Simulation summary

Al1 H6 Li1 Mg1 (P321) was studied in r2SCAN, where its shear modulus μ equals 35 GPa and its E equals 84 GPa.
Within r2SCAN+rVV10, for the best-conducting or the mean polarisation, F1 O2 Re1 (P4/mmm) is found to have a lowest plasmon excitation energy (polarization-averaged or polarized along the best-conducting direction) of 3.38 eV.
Within r2SCAN+U+rVV10, cubic perovskite rubidium manganese trichloride is found to have a calculated band gap of 4.7 eV.
Au1 Cs1 Se2 (C2/c) was studied in r2SCAN+rVV10, where its ρ_calc equals 6.12 g/cm³, its energy relative to competing phases equals 79 meV/atom and its cohesive energy equals 3.13 eV atom⁻¹.